[PBEsol] Ge3Si [Imm2], neutral Ge vacancy (next to 4 Ge), 32-atom cell, Ge-rich (remark: doubtful): formation enthalpy = 2.1 eV
[PBE+D3] CaSi2 [P4332], neutral Ca-on-Si antisite, 24-atom cell, Si-rich (remark: doubtful: it includes the strain energy of another functional's geometry): formation enthalpy = 2.1 eV
[r2SCAN+rVV10] CSi₃ [Pm], point defect V_Si⁰ (site 2 of 9), 24-atom supercell, C-rich conditions (remark: doubtful: it includes the strain energy of another functional's geometry): formation enthalpy = 0.8 eV
[revPBE] 1T-NiTe₂, point defect Niᵢ⁰, 27-atom supercell, Ni-rich conditions (remark: doubtful: it includes the strain energy of another functional's geometry): formation enthalpy = 0.6 eV
[PET-OMat-S (machine-learned potential)] SnGeSi₄N₈ [Pm], point defect V_N⁰ (site 3 of 8), 28-atom supercell, referenced to the pure elements: formation enthalpy = 2.5 eV
[PET-OMat-S (machine-learned potential)] SrLaGaO₄ (strontium lanthanum gallium oxide) [Imm2], point defect V_Sr⁰, (100) biaxial strain ε = -1.5%, 35-atom cell, relative to the pure elements: formation enthalpy = 7.5 eV
[r2SCAN] Zn2SiGeAs4 [I-4], neutral Zn vacancy (site 1 of 2), 40-atom cell, from the pure elements (remark: doubtful): formation enthalpy = 2.5 eV
[LDA] In₆P₅As [C222], point defect V_P⁰ (site 1 of 3), 24-atom supercell, referenced to the pure elements (remark: doubtful: it includes the strain energy of another functional's geometry): formation enthalpy = 2.6 eV
[PBE+D3] rock-salt AgBr [Fm3̄m], point defect V_Br⁰, 32-atom supercell, Ag-rich conditions: formation enthalpy = 0.9 eV
[MACE-MPA-0 (machine-learned potential)] Mo2STe3 [P3m1], neutral S vacancy, 24-atom cell, from the pure elements (remark: doubtful: it includes the strain energy of another functional's geometry): formation enthalpy = 2.9 eV
[PBE+D3] Na₃Ag₂Cl₅ (sodium silver chloride) [Immm], point defect V_Na⁰ (site 1 of 2), 30-atom supercell, referenced to the pure elements (remark: doubtful: it includes the strain energy of another functional's geometry): formation enthalpy = 3.9 eV
[PET-OMat-S (machine-learned potential)] WS₂ (tungsten sulfide), point defect S_W⁰ in a sheet, 36-atom supercell, S-rich conditions: formation enthalpy = 3.3 eV